Calculated properties

Task: estimate the PBEsol result for HfO2: the (−111) surface of monoclinic HfO2 with 2 F and 1 H added, structure 91c096.
Answer: energy from the start -1.97 eV